With PBEsol + non-self-consistent spin-orbit coupling on rescaled r²SCAN geometries, we obtain for an isolated [10-10] nanowire with a diameter of 0.58 nm, made of hexagonal TaSi2 in #180 (15 atoms/cell, cell formula Ta5Si10) (remark: partly reconstructed from the ideal cut) a Fermi-level DOS per atom of 0.367 states/(eV atom).
With r²SCAN+rVV10, we obtain for the band of the rock of CH3 bonded to N (mixed with the antisymmetric N-C stretch of CH3 bonded to N; the lower in wavenumber of 2 such; 9 modes per cell) at the reacting site after the step Hf-O-H* + Zr(NMe2)4 → Hf-O-Zr(NMe2)3* + HNMe2 (earlier: HfCl4 binds at O-H and loses Cl as HCl, then H2O replaces the grafted group's Cl with OH, releasing HCl (three times)) on Q³ α-cristobalite SiO2(101) surface (4.9 SiOH nm⁻²) (cell area 1.6 nm²) (remark: not checked against measurements; the product may have lower forms) an IIR per cell (E ⊥ surface) of 17 km/mol.
With HSE06, we obtain for a defect pair of In substituting for Hf and Sn substituting for Hf (In_Hf–Sn_Hf) in monoclinic HfO2 in #14 (charge 0, spin 1/2, about C1 symmetry, nucleus: O with 2 Hf at 2.01 to 2.04 Å and 1 In at 2.20 Å, 2.8 Å from the atom with the most spin) (remark: a lower, rearranged state exists) an isotropic part of the ¹⁷O hyperfine tensor of -2.75 MHz, a ¹⁷O dipolar hyperfine coupling T (A∥ = a_iso + 2T) of -4.38 MHz, a CQ(¹⁷O) of 0.75 MHz, a ηQ of 0.43, a N↑ − N↓ in the atom's Voronoi cell of 0.022 electrons and a s contribution to the site's PAW-sphere spin magnetisation of 0.001 electrons.
Calculations on Ta diffusing by the vacancy mechanism in orthorhombic TiSi2 in #63 (substituting for Ti, with an Ti vacancy partner, cell setting a < c < b) with RPBE on r²SCAN geometries (remark: not checked against measurements) yield a vacancy–solute binding energy, positive for attraction of 0.16 eV.
With r²SCAN+rVV10, we obtain for a surface Pt atom (bonded to 9 Pt, and to Co of the adsorbate; level with the adsorbate-free surface's top heavy atom) beside the adsorbed product of the step CCTBA → CO* + C11H10Co2O5* (CCTBA dissociates at its Co-C bond) on clean Pt(111) (surface coverage 0.94 nm⁻²) (remark: the program warned about the relaxation's electronic state; the product may have lower forms) a length of the shortest platinum–platinum bond of 2.72 Å, a maximum Pt–Pt bond length of 2.99 Å and a d(Pt–Co_ads) of 2.49 Å.
With PBE0-D3(BJ)/SMD//B3LYP-D4, we obtain for the SiF3-NHSiH3 + H3PO4 reaction in water (Si–N bond breaking, silicon nitride cluster model) (no extra explicit H2O, [etchant] = 1 M, associative mechanism) (remark: this method missed its lab check; ωB97M-V's Si-N barriers are far below those from measured etch rates) a ΔG‡ at 25 °C (maximum rise in G from the reactants or any prior minimum) of 35.1 kJ/mol and a common logarithm of the transition-state theory (TST) rate per bond per second in 1 molar etchant at 25 °C of 6.7.
With r²SCAN on HSE06 geometries, we obtain for a W interstitial defect (W_i) in zinc-blende SiGe (an ordered alloy, charge +1, spin 1/2, about C3v symmetry, nucleus: Ge with 4 Si at 2.40 to 2.52 Å and 1 W at 2.79 Å, 2.79 Å from the atom with the most spin, mean of 3 alike) (remark: sensitive to the k-mesh) a N↑ − N↓ in the atom's Voronoi cell of 0.062 electrons.
With r²SCAN+rVV10 with HSE06 band edges, we obtain for a Ru interstitial defect (Ru_i) in rhombohedral Bi3SbTe6 in #166 (chemically ordered alloy) (remark: a lower state may be missing; spin-orbit coupling matters here, and is left out; a charge may not be stable; less sure for a partly filled d or f shell; this method missed its lab check) a transition level ε(+/0) measured from the VBM of 0.44 eV, a transition level ε(+/0) measured down from the CBM of 0.26 eV, a transition level ε(0/2−) measured from the VBM of 0.65 eV and a transition level ε(0/2−) measured down from the CBM of 0.05 eV.
Calculations on a Cl atom (in ClMo; bonded to Mo, and to 3 Ta of the surface) of reacted MoO2Cl2 (split into ClMo (on Ta), 2 × O (on Ta) and Cl (on Ta)) on bare θ-TaN(0001), ending in Ta (surface coverage 1.12 nm⁻²) with RPBE ΔSCF on r²SCAN+rVV10 geometries (remark: not checked against measurements; the surface is metastable, as it has a lower form; other products may be lower) yield a BE(Cl 2p3/2) + Φ(adsorbate-free surface) − BE(Cl 2p3/2, Cl bonded to Mo in MoO2Cl2 gas) of -0.90 eV.
Calculations on a surface Co atom (bonded to 9 Co, and to Cl and Sn of the adsorbate; 0.1 Å above the adsorbate-free surface's top heavy atom) beside reacted SnCl4 (split into Sn (on Co) and 4 × Cl (on Co)) on clean Co(0001) (surface coverage 1.19 nm⁻²) with RPBE ΔSCF on r²SCAN+rVV10 geometries (remark: its lab check passed, but had no case like this; other products may be lower; about the mean of a spin-split line) yield a binding energy offset of the cobalt 2p3/2 photoemission peak from the substrate's own peak of -0.21 eV.
With HSE06, we obtain for a defect pair of Li substituting for Ga and a F interstitial defect (Li_Ga–F_i) in hexagonal GaN (charge -2, spin 1/2, about Cs symmetry, nucleus: Ga with 4 N at 1.88 to 1.97 Å, 1.88 Å from the atom with the most spin) (remark: the isotropic part lacks core polarization) a ⁶⁹Ga A-tensor eigenvalue of least magnitude of -96.2 MHz, a gallium-69 hyperfine parameter along the principal axis of second-strongest coupling of -103 MHz and a ⁶⁹Ga principal hyperfine coupling constant (largest in magnitude) of -103 MHz.
Calculations on an N atom (bonded to 5 Ti at 2.06 to 2.15 Å; 2.5 Å from the defect's centre; 2.1 Å into the electrode from the electrode's outer plane) at Al on Ti's site (0.4 Å outside the electrode's outer plane) in a stack of monoclinic HfO2(010) between TiN(001) electrodes with r²SCAN ΔSCF (remark: atoms' shifts narrowly missed their lab check; one small model of the interface; the stack has a lower, rebuilt form) yield a change in the same atom's N 1s binding energy on introducing the defect of -0.31 eV.
Calculations on F bound to the P vacancy in hexagonal MoP in #187 (F adjacent to 6 Mo and 1 P) with r²SCAN yield an energy quantum of the softest of the three localised fluorine vibrations with the host held fixed of 30 meV, a second-lowest of the three local vibrational mode energies of F (host atoms fixed) of 30 meV and a highest of the three localised-mode energies of fluorine (frozen host) of 35 meV.
Calculations on an ordered alloy with C on 1 of 8 Al sites in AlN in P63mc (wurtzite structure, neutral Al7CN8 cell of symmetry Cm, in tension along [0001], other stresses relaxed) with RPBE (remark: the cell distorts with no load, and only one orientation of that was followed) yield a true stress at 1% elongation of 2.81 GPa, a true stress at 2.5% elongation of 7.18 GPa, a true stress at 5% elongation of 14.4 GPa, a true stress at 7.5% elongation of 20.9 GPa, a true stress at 8.8% elongation of 23.3 GPa and a true stress at 10% elongation of 25.1 GPa.
Calculations on near-interfacial V_O defect with one N atom added, a-Hf0.5Zr0.5O2 on a-SiO2 (a-Hf0.5Zr0.5O2 side of interface 1, d = 1.2 Å) with HSE06 (remark: one site in one model; the defect moves or rebonds away from this site) yield a net spin magnetic moment in charge state +1 of 0.00 μB, a d_min of the N atom (bond to O, q = +1) of 1.491 Å and an IAO atomic charge of N for the defect in charge state +1 of -0.61 e.
With r²SCAN, we obtain for a Zn atom (bonded to 6 O at 1.91 to 2.27 Å) in amorphous In-Ga-Zn oxide (In:Ga:Zn = 2:1:3) (defect-free, quenched sample 3) (remark: such values missed their lab check; a learned potential made the glass) a ⁶⁷Zn quadrupole coupling constant (C_Q) of -26.0 MHz and an asymmetry parameter η of the electric field gradient tensor of 0.20.
Calculations on substitution of Si by Ru at the coincidence interface formed by the Si-terminated (111) surface of CoSi2 and the N-terminated (0001) surface of WC-type TaN (one solute atom per 0.86 nm², with TaN strained -2.2% and -2.2% to fit a 7:12 surface-cell match at 10.9° rotation) with RPBE (remark: not checked against measurements; an idealized interface, with no sites tried inside the TaN; a lower structure may exist; the clean interface may be only metastable) yield an impurity segregation energy at the most favourable site with respect to a substitutional lattice site in bulk CoSi2 (negative = exothermic) of -0.72 eV.
With r²SCAN, we obtain for a metal with a share of the trapped electrons at interstitial H (charge -1; with two electrons trapped on metals) in amorphous Ga-Zn oxide (Ga:Zn = 1:2) (remark: such values missed their lab check; a learned potential made the glass; some sites may ionize in a larger cell; some sites aren't minima in HSE06; most sites include a lasting rearrangement of the glass; most sites are probably less stable than at charge +1) a mean absolute ⁷¹Ga quadrupolar coupling constant C_Q over 18 sites where that atom is Ga of 21.3 MHz, a smallest absolute ⁷¹Ga NQCC (C_Q) across 18 sites where that atom is Ga of 12.2 MHz, a largest absolute ⁷¹Ga NQCC (C_Q) across 18 sites where that atom is Ga of 31.1 MHz and a std. dev. (1σ) of abs(C_Q) for ⁷¹Ga over 18 sites where the atom is Ga of 4.9 MHz.
With r²SCAN, we obtain for a Zn atom (with a share of the trapped electrons; neighbours O at 1.90 and 2.09 Å; nearest metal Zn at 2.62 Å; 1.56 Å from the defect) at an O vacancy (charge 0; the missing O was bonded to 1 Ga and 3 Zn; nearest metals Zn at 1.6 Å, Zn at 1.6 Å, Zn at 1.9 Å, Ga at 2.2 Å and Ga at 3.2 Å) in amorphous oxide of Ga and Zn in the atomic ratio 1:1 (remark: a learned potential made the glass) a sphere-projected s population difference for the same atom (defective minus defect-free) of 0.06.
Calculations on the 6-cation-layer unsupported (101) slab of anatase TiO2 (space group I41/amd) (2×1 supercell, non-passivated, 2 Sm_Ti and 1 V_O in each 39 Å² cell, dopants placed in the outermost cation layer) with one-shot HSE06 on r²SCAN+rVV10 orbitals and geometries (remark: the same calculation in r2SCAN+rVV10 missed its lab check) yield an E_seg (vs. film center, < 0 favorable) of -0.313 eV per Sm.
Calculations on Fe diffusing by the vacancy mechanism in tetragonal TiTaN2 in #141 (atomically ordered alloy, impurity substituting for nitrogen and paired with a vacant nitrogen site) with RPBE on r²SCAN geometries (remark: the same calculation in r2SCAN missed its lab check) yield an Ea for diffusion at constant cv of 1.73 eV.
Calculations on a surface Al atom (bonded to 4 O, and to N of the adsorbate; 1.0 Å below the adsorbate-free surface's top heavy atom) beside intact adsorbed Ta(NMe2)5 on a-Al2O3 functionalized with OH at 7.2 groups/nm² (surface coverage 0.45 nm⁻²) with r²SCAN ΔSCF on r²SCAN+rVV10 geometries (remark: its lab check passed, but had no case like this; one small patch, and a learned potential made the glass; the surface is metastable, as it has a lower form; partly dissociated, with a bond stretched by over 18%; at best metastable, as a reacted form is lower; a bond of the surface opens) yield a binding energy offset of the aluminum 2p3/2 photoemission peak from the substrate's own peak of 0.18 eV, an initial-state part of BE(Al 2p3/2) − BE(substrate Al 2p3/2) of 0.20 eV and a final-state term of ΔEB(Al 2p3/2) relative to the substrate peak of -0.02 eV.
With LAK on r²SCAN geometries, we obtain for an O atom (bonded to 3 In; 3.32 Å from the defect) at an O vacancy holding two H (charge +2; as one H on metal and a hydroxyl; the missing O was bonded to 2 In and 2 Ga; nearest metals Ga at 1.8 Å, In at 2.4 Å, Ga at 2.4 Å, In at 2.4 Å and Ga at 3.4 Å) in amorphous In-Ga oxide (In:Ga = 3:1) (remark: such values missed their lab check; a learned potential made the glass; the sign means little, as η is near 1) a C_Q (e²qQ/h) of ¹⁷O of 3.52 MHz.
Calculations on an O atom (bonded to 4 Zn; 3.52 Å from the defect) at interstitial H (charge -1; as a hydroxyl; nearest metals Zn at 2.3 Å, Zn at 2.4 Å, Zn at 2.5 Å, Zn at 2.5 Å and Zn at 2.5 Å) in amorphous oxide of In and Zn in the atomic ratio 1:3 with r²SCAN (remark: such values missed their lab check; a learned potential made the glass; it may ionize in a larger cell; metals trap two of the electrons, and in HSE06 such forms are almost never as stable as charge +1) yield a C_Q (e²qQ/h) of ¹⁷O of 1.61 MHz and an asymmetry parameter η of the electric field gradient tensor of 0.55.
Calculations on a surface Al atom (bonded to 7 Al, and to Cl and W of the adsorbate; 0.3 Å above the adsorbate-free surface's top heavy atom) beside intact adsorbed WCl5 on clean Al(111) (surface coverage 0.91 nm⁻²) with RPBE ΔSCF on r²SCAN+rVV10 geometries (remark: its lab check passed, but had no case like this; may be in another magnetic state) yield an Al 2p3/2 BE (vs. EF, one-point calibration to experiment) of 73.02 eV and a binding energy offset of the aluminum 2p3/2 photoemission peak from the substrate's own peak of 0.37 eV.
Calculations on the 8-formula-unit BaTiO3 perovskite supercell with 1 Bi substituted for Ba and 1 Sc for Ti (single SQS realization in space group R3m, no external stress, a ≤ b ≤ c in the pseudocubic frame) with LDA (remark: the same calculation in r2SCAN+rVV10 missed its lab check; the cell is polar, so this may be a frozen ferroelectric's response) yield an ω_soft (E ∥ a) of 37 1/cm, a soft phonon frequency for polarization along b of 37 1/cm, a frequency of the c-polarised soft phonon of 37 1/cm, a relative contribution of the soft mode to the lattice dielectric constant along a of 0.35, a soft-mode fraction of the ionic dielectric constant along b of 0.35 and a soft-mode share of the c-axis lattice permittivity of 0.35.
With PBEsol on HSE06 geometries, we obtain for F on O's site next to Ga on Zr's site in monoclinic ZrO2 in P21/c (charge +1, spin 1/2, on the O site with 3 Zr at a mean 2.09 Å, about C1 symmetry, nucleus: O with 3 Zr at 2.03 to 2.18 Å, 2.91 Å from the atom with the most spin) (remark: a lower, rearranged state exists) an isotropic part of the ¹⁷O hyperfine tensor of -2.92 MHz, a ¹⁷O dipolar hyperfine coupling T (A∥ = a_iso + 2T) of -7.21 MHz, a CQ(¹⁷O) of -1.07 MHz and a N↑ − N↓ in the atom's Voronoi cell of 0.046 electrons.
With harmonic transition-state theory on RPBE//rev-vdW-DF2, we obtain for the reaction NH* + O* → OH* + N* on Si-terminated HfSi(210) (axes b < c < a) a log10 of the forward rate constant in s⁻¹ at 200 °C, per site at unit coverages of -5.5, a log10 of the forward rate constant in s⁻¹ at 300 °C, per site at unit coverages of -2.2, a log10 of the forward rate constant in s⁻¹ at 400 °C, per site at unit coverages of 0.0 and a log10 of the backward rate constant in site⁻¹ s⁻¹ at 300 °C and unit coverages of 3.7.
Calculations on cation-codoped polar orthorhombic HfO2 containing Ca (3.12% of cation sites) and Mo (3.12% of cation sites) (all stresses relaxed to zero, one SQS model Hf30CaMoO64, homogeneous (not domain-wall) switching with polar and spacer layers swapped) with PBEsol (remark: the same calculation in r2SCAN+rVV10 missed its lab check; another path to the same state is lower; real films switch at far lower fields) yield a homogeneous-switching coercive field from the path's steepest slope, forward of 12.3 MV/cm and a backward intrinsic coercive field (maximum-slope estimate from the switching path) of 12.9 MV/cm.
Calculations on an Ag interstitial defect (Ag_i) in alpha-As2Te3 in #12 (optimal growth conditions for doping, Ag at -0.12 eV on a chemical-potential scale where the pure element is 0) with r²SCAN+rVV10 with HSE06 band edges (remark: a lower state may be missing; not converged with the cell's size; not checked against measurements) yield a charge-state +3 formation energy (EF at the VB maximum) of 0.40 eV.
With PBE0-D3(BJ)/SMD//B3LYP-D4, we obtain for H3O⁺-promoted acid hydrolysis of the Si-F bond of the halogen-etched Si model cluster Si(SiH3)3-F in water (1 M etchant, 4 more waters treated explicitly, associative channel) (remark: this method missed its lab check; rough, as its top isn't a saddle; probably too high, as the hydronium must stay beside the bond) a ΔG‡ at 25 °C (maximum rise in G from the reactants or any prior minimum) of 76.9 kJ/mol and a common logarithm of the transition-state theory (TST) rate per bond per second in 1 molar etchant at 25 °C of -0.7.
Calculations on F on O's site next to a vacancy of O in hexagonal La2O3 in P-3m1 (charge -2, spin 3/2, on the O site with 6 La at a mean 2.73 Å and the O site with 4 La at a mean 2.39 Å, about Cs symmetry, nucleus: La with 6 O at 2.40 to 3.05 Å, 3.76 Å from the atom with the most spin) with PBEsol on HSE06 geometries (remark: hardly checked against measurements for such a metal; the ground state is unsure; the orbital term is left out, and may be large; the isotropic part lacks core polarization) yield an isotropic hyperfine constant a_iso of ¹³⁹La of 34.9 MHz and a b(¹³⁹La) (A∥ = a_iso + 2b) of -2.51 MHz.